DFT results

[r2SCAN+rVV10] Mo1 S4 Sn1 (space group P3m1): a-axis lattice constant = 3.470 Å, lattice constant c = 11.84 Å, ρ = 4.610 g/cm^3, average distance from each atom to its closest neighbor = 2.490 Å
[DFT-PBEsol] Ge3Si3N8 (space group C2), +1.6% biaxial strain in the (001) plane: a-axis lattice constant = 9.519 Å, unit-cell parameter b = 6.747 Å, lattice constant c = 6.602 Å, ρ = 4.605 g/cm^3, average distance from each atom to its closest neighbor = 1.774 Å, shortest center-to-vertex distance in the N coordination polyhedron = 1.735 Å
[DFT-PBE] Ba2ZrTiO6 (space group Pmm2): a-axis lattice constant = 4.139 Å, unit-cell parameter b = 8.179 Å, lattice constant c = 4.215 Å, ρ = 5.932 g/cm^3, average distance from each atom to its closest neighbor = 2.152 Å
[r2SCAN+rVV10] Pt1 S4 W1 (space group P2/m), pressure: 0.5 GPa: a-axis lattice constant = 5.381 Å, unit-cell parameter b = 3.406 Å, lattice constant c = 6.184 Å, ρ = 7.433 g/cm^3, average distance from each atom to its closest neighbor = 2.398 Å, shortest center-to-vertex distance in the W coordination polyhedron = 2.382 Å